Simulation summary

r²SCAN ΔSCF on r²SCAN+rVV10 geometries run on OH-terminated α-cristobalite SiO2(101) bearing 4.9 single Si–OH groups per square nanometer, Si atom (in C2H7O3Si; bonded to O and 2 C, and to O of the surface) of the adsorbed product of the step O-SiHMe2* + O3 → O-SiMe2(OOOH)* (earlier: SiH2Me2 binds at O-H and loses H as H2), areal coverage of 0.61 per square nanometer (remark: its lab check passed, but had no case like this; the product may have lower forms) finished: BE(Si 2p3/2) relative to E_vac of the surface prior to adsorption (single-line experimental calibration) = 107.15 eV, Si 2p3/2 chemical shift referenced to the substrate's own Si 2p3/2 line = -1.49 eV, initial-state Si 2p3/2 chemical shift referenced to the substrate signal = -1.31 eV, screening component of the substrate-referenced silicon 2p3/2 binding-energy shift = -0.18 eV